Ti(NMe2)4 adsorbed on W(110), with half a layer of O in threefold hollows (2×1), coverage 0.88 per nm², intact / rev-vdW-DF2 (remark: at best metastable, as a reacted form is lower in r2SCAN+rVV10) / shortest bond from adsorbate Ti to surface O: 2.08 Å